First-principles data

Crystal	Symmetry	System	Functional	Remark	Change in the rigid work of separation per Zr atom (from the pure crystal's) [eV]	Peak traction (in rigid separation) [GPa]	Relative change in the peak traction (from the pure crystal's) [%]
cobalt disilicide	Fm-3m	cleavage fracture on a (111) plane decorated with Zr_Co substitutional defects, fluorite-type structure, 2.05 Zr per nm² (1 per 4 primitive surface cells), charge-neutral cell, cleaved between atomic planes 1.53 Å apart, Si-terminated on both sides	r²SCAN	not checked against measurements	-0.96	28.2	-8.3